With LDA, we obtain for Sn2SSe3 (space group P3m1) (+2% biaxial strain in the (0001) plane) an elastic strain energy of 5.425 meV per atom and a direction-averaged in-plane stress σ$_{ip}$ (positive for tension) of 1.698 GPa.

With r2SCAN+D4, we obtain for willemite-II Si3N4 (space group I-43d) (remark: doubtful: it includes the strain energy of another functional's geometry) a total energy with respect to the P63/m structure of 90.64 meV per atom.

Calculations on AlCu (space group Pmmn) (+3.6% biaxial strain in the (010) plane, other dimensions held) with PET-MAD-S 1.6 (machine-learned potential) yield a lowest zone-center optical phonon frequency (negative if imaginary) of 111.7 cm^-1.

Calculations on moissanite-6H (SiC) (+1.2% equibiaxial strain in (11-20)) with r2SCAN+D4 yield a harmonic mean of the directional hole effective masses of 0.638 m0. Experiment gives unstrained SiC (6H, P63mc) a hole mass of 1 m_e (single overall value).